gaseous S(OH)(OiPr)⁺, doublet, cation of: hydroxo(isopropoxo)sulfur | ωB97X-D3(BJ) | S Hirshfeld charge: 0.55 e | Hirshfeld partial charge of the OH fragment: 0.13 e | Hirshfeld charge of the isopropoxy group: 0.32 e | Hirshfeld atomic spin population of sulfur: 0.63 | Hirshfeld spin population on the hydroxo ligand: 0.16 | Hirshfeld fragment spin of the propan-2-olato ligand: 0.21
gaseous SOCl⁺, singlet, cation of: chlorooxosulfur | ωB97X-D3(BJ) | S Hirshfeld charge: 0.73 e | O Hirshfeld charge: -0.03 e | Cl Hirshfeld charge: 0.29 e